First-principles data

[scalar-relativistic ωB97M-V] Au–Pb pair (neutral atoms, isolated), lowest electronic state found, relative to the separated-atom limit (remark: not checked against measurements): interaction energy (1 Å apart) = 402.7 eV, interaction energy (1.1 Å apart) = 259.1 eV
[scalar-relativistic PBE0] an isolated pair of neutral As atoms, lowest electronic state found, relative to the separate atoms (remark: not checked against measurements): interaction energy (0.25 Å apart) = 11014.9 eV, interaction energy (0.3 Å apart) = 7176.3 eV, interaction energy (0.35 Å apart) = 4755.5 eV, interaction energy (0.4 Å apart) = 3306.2 eV, interaction energy (0.45 Å apart) = 2372.9 eV, interaction energy (0.5 Å apart) = 1724.7 eV
[scalar-relativistic PBE0] Li–Ca pair (neutral atoms, isolated), lowest electronic state found, relative to the separated-atom limit (remark: not checked against measurements): interaction energy (0.07 Å apart) = 7771.2 eV, interaction energy (0.1 Å apart) = 4623.5 eV, interaction energy (0.125 Å apart) = 3267.8 eV, interaction energy (0.15 Å apart) = 2433.7 eV, interaction energy (0.2 Å apart) = 1493.4 eV, interaction energy (0.25 Å apart) = 984.5 eV
[scalar-relativistic PBE0] Lu–Pt pair (neutral atoms, isolated), lowest electronic state found, relative to the separated-atom limit (remark: not checked against measurements): interaction energy (0.45 Å apart) = 7336.6 eV, interaction energy (0.5 Å apart) = 5157.7 eV, interaction energy (0.6 Å apart) = 2607.9 eV, interaction energy (0.7 Å apart) = 1411.6 eV, interaction energy (0.8 Å apart) = 798.9 eV, interaction energy (0.9 Å apart) = 464.3 eV
[scalar-relativistic Hartree-Fock] He–Cu pair (neutral atoms, isolated), lowest electronic state found, relative to the separated-atom limit (remark: not checked against measurements): interaction energy (1.2 Å apart) = 4.097 eV, interaction energy (1.3 Å apart) = 2.828 eV, interaction energy (1.4 Å apart) = 2.054 eV, interaction energy (1.5 Å apart) = 1.569 eV, interaction energy (1.6 Å apart) = 1.252 eV, interaction energy (1.8 Å apart) = 0.878 eV
[scalar-relativistic MP2] Cl–Te pair (neutral atoms, isolated), lowest electronic state found, relative to the separated-atom limit (remark: not checked against measurements): interaction energy (0.9 Å apart) = 230.5 eV, interaction energy (1 Å apart) = 154.8 eV, interaction energy (1.1 Å apart) = 105.3 eV, interaction energy (1.2 Å apart) = 71.03 eV, interaction energy (1.3 Å apart) = 46.88 eV, interaction energy (1.4 Å apart) = 30.00 eV
[scalar-relativistic LDA] Be–Mo pair (neutral atoms, isolated), lowest electronic state found, relative to the separated-atom limit (remark: not checked against measurements): interaction energy (1.4 Å apart) = 4.756 eV, interaction energy (1.5 Å apart) = 2.896 eV, interaction energy (1.6 Å apart) = 1.585 eV, interaction energy (1.8 Å apart) = -0.115 eV, interaction energy (2 Å apart) = -0.831 eV, interaction energy (2.2 Å apart) = -1.306 eV
[scalar-relativistic PBE0] an isolated pair of neutral Li and Ba atoms, lowest electronic state found, relative to the separate atoms (remark: not checked against measurements): interaction energy (2.4 Å apart) = 0.814 eV, interaction energy (2.6 Å apart) = 0.394 eV, interaction energy (2.8 Å apart) = 0.132 eV, interaction energy (3 Å apart) = -0.103 eV
[scalar-relativistic CCSD(T)] F–Si pair (neutral atoms, isolated), lowest electronic state found, relative to the separated-atom limit (remark: not checked against measurements): interaction energy (1.4 Å apart) = -5.041 eV
[scalar-relativistic PBE0] Ne–W pair (neutral atoms, isolated), lowest electronic state found, relative to the separated-atom limit (remark: not checked against measurements; lacks spin-orbit coupling, which matters here): interaction energy (0.8 Å apart) = 195.4 eV, interaction energy (0.9 Å apart) = 121.1 eV, interaction energy (1 Å apart) = 77.45 eV, interaction energy (1.1 Å apart) = 50.43 eV, interaction energy (1.2 Å apart) = 33.37 eV, interaction energy (1.3 Å apart) = 21.76 eV
[scalar-relativistic LDA] Na–Mg pair (neutral atoms, isolated), lowest electronic state found, relative to the separated-atom limit (remark: not checked against measurements): interaction energy (0.8 Å apart) = 92.62 eV, interaction energy (0.9 Å apart) = 56.31 eV, interaction energy (1 Å apart) = 35.24 eV, interaction energy (1.1 Å apart) = 22.92 eV, interaction energy (1.2 Å apart) = 15.59 eV, interaction energy (1.3 Å apart) = 11.10 eV
[scalar-relativistic LDA] homonuclear pair of neutral iron atoms in isolation, lowest electronic state found, relative to the separated-atom limit (remark: not checked against measurements): interaction energy (2 Å apart) = -3.712 eV
[scalar-relativistic ωB97M-V] Zn–Cd pair (neutral atoms, isolated), lowest electronic state found, relative to the separated-atom limit (remark: not checked against measurements): interaction energy (0.35 Å apart) = 6008.3 eV, interaction energy (0.4 Å apart) = 4191.9 eV, interaction energy (0.45 Å apart) = 3026.4 eV, interaction energy (0.5 Å apart) = 2163.7 eV, interaction energy (0.6 Å apart) = 1146.4 eV, interaction energy (0.7 Å apart) = 661.6 eV
[scalar-relativistic PBE0] Zr–Sn pair (neutral atoms, isolated), lowest electronic state found, relative to the separated-atom limit (remark: not checked against measurements): interaction energy (0.7 Å apart) = 990.5 eV, interaction energy (0.8 Å apart) = 589.0 eV, interaction energy (0.9 Å apart) = 363.2 eV, interaction energy (1 Å apart) = 233.6 eV, interaction energy (1.1 Å apart) = 154.8 eV, interaction energy (1.2 Å apart) = 104.2 eV
[scalar-relativistic CCSD(T)] an isolated pair of neutral H and Lu atoms, lowest electronic state found, relative to the separate atoms (remark: not checked against measurements): interaction energy (1.3 Å apart) = 0.070 eV, interaction energy (1.4 Å apart) = -1.276 eV, interaction energy (1.5 Å apart) = -2.191 eV
[scalar-relativistic ωB97M-V] Cl–Pb pair (neutral atoms, isolated), lowest electronic state found, relative to the separated-atom limit (remark: not checked against measurements): interaction energy (0.3 Å apart) = 8135.7 eV, interaction energy (0.35 Å apart) = 5497.6 eV, interaction energy (0.4 Å apart) = 3826.7 eV, interaction energy (0.45 Å apart) = 2726.6 eV, interaction energy (0.5 Å apart) = 1991.9 eV, interaction energy (0.6 Å apart) = 1138.2 eV
[scalar-relativistic CCSD(T)] Sr–Lu pair (neutral atoms, isolated), lowest electronic state found, relative to the separated-atom limit (remark: not checked against measurements): interaction energy (1.8 Å apart) = 11.61 eV, interaction energy (2 Å apart) = 6.288 eV
[scalar-relativistic ωB97M-V] Na–Hg pair (neutral atoms, isolated), lowest electronic state found, relative to the separated-atom limit (remark: not checked against measurements): interaction energy (2 Å apart) = 2.705 eV, interaction energy (2.2 Å apart) = 1.333 eV, interaction energy (2.4 Å apart) = 0.617 eV, interaction energy (2.6 Å apart) = 0.247 eV, interaction energy (2.8 Å apart) = 0.064 eV, interaction energy (3 Å apart) = -0.019 eV
[scalar-relativistic CCSD(T)] an isolated pair of neutral Co and Ni atoms, lowest electronic state found, relative to the separate atoms (remark: not checked against measurements; less sure, as one determinant describes the pair poorly): interaction energy (1 Å apart) = 71.32 eV, interaction energy (1.3 Å apart) = 14.66 eV, interaction energy (1.4 Å apart) = 8.172 eV, interaction energy (1.6 Å apart) = 2.153 eV
[scalar-relativistic ωB97M-V] He–B pair (neutral atoms, isolated), lowest electronic state found, relative to the separated-atom limit (remark: not checked against measurements): interaction energy (0.25 Å apart) = 216.7 eV, interaction energy (0.3 Å apart) = 152.8 eV, interaction energy (0.35 Å apart) = 109.7 eV, interaction energy (0.4 Å apart) = 79.68 eV, interaction energy (0.45 Å apart) = 58.43 eV, interaction energy (0.5 Å apart) = 43.19 eV
[scalar-relativistic MP2] N–Si pair (neutral atoms, isolated), lowest electronic state found, relative to the separated-atom limit (remark: not checked against measurements): interaction energy (0.1 Å apart) = 7483.3 eV, interaction energy (0.125 Å apart) = 5256.8 eV, interaction energy (0.2 Å apart) = 2359.9 eV, interaction energy (0.25 Å apart) = 1541.7 eV, interaction energy (0.3 Å apart) = 1039.8 eV, interaction energy (0.35 Å apart) = 717.5 eV
[scalar-relativistic LDA] Mg–V pair (neutral atoms, isolated), lowest electronic state found, relative to the separated-atom limit (remark: not checked against measurements): interaction energy (1 Å apart) = 62.91 eV, interaction energy (1.1 Å apart) = 40.44 eV, interaction energy (1.2 Å apart) = 26.33 eV, interaction energy (1.3 Å apart) = 17.42 eV, interaction energy (1.4 Å apart) = 11.70 eV, interaction energy (1.5 Å apart) = 7.952 eV
[scalar-relativistic LDA] Mn–Xe pair (neutral atoms, isolated), lowest electronic state found, relative to the separated-atom limit (remark: not checked against measurements): interaction energy (3.5 Å apart) = -0.058 eV, interaction energy (3.75 Å apart) = -0.067 eV
[scalar-relativistic ωB97M-V] K–Ba pair (neutral atoms, isolated), lowest electronic state found, relative to the separated-atom limit (remark: not checked against measurements): interaction energy (1.2 Å apart) = 94.22 eV, interaction energy (1.3 Å apart) = 67.80 eV, interaction energy (1.4 Å apart) = 49.41 eV, interaction energy (1.5 Å apart) = 35.97 eV, interaction energy (1.6 Å apart) = 26.53 eV, interaction energy (1.8 Å apart) = 14.84 eV